{"formula": "gaseous HfCl3(SMe)", "case": "name: trichloro(methanethiolato)hafnium", "xc": "G0W0@ωB97X-D3(BJ)//ωB97X-D3(BJ)", "remark": "not checked against measurements", "ionization energy of occupied level 1, counted from the highest, degenerate levels grouped [eV]": 10.0, "ionization energy of occupied level 2, counted from the highest, degenerate levels grouped [eV]": 11.0, "ionization energy of occupied level 3, counted from the highest, degenerate levels grouped [eV]": 11.9, "ionization energy of occupied level 4, counted from the highest, degenerate levels grouped [eV]": 12.2, "ionization energy of occupied level 5, counted from the highest, degenerate levels grouped [eV]": 12.7, "ionization energy of occupied level 6, counted from the highest, degenerate levels grouped [eV]": 13.2}